Simulation summary

At the PBEsol level, CeNiBC [P4/nmm] shows a PBEsol energy gap between non-f states at the valency found in the Hubbard-I limit of 0.0 eV.
At the PBEsol level, BaEuF4 [R-3m] shows a PBEsol energy gap between non-f states at the valency found in the Hubbard-I limit of 6.6 eV.